First-principles data

Al4P3N [No. 221] by PBEsol (remark: doubtful: the cell and its end members may not have kept one structure) => energy relative to the composition-weighted average of AlN and AlP in their Fm-3m forms 383.9 meV atom⁻¹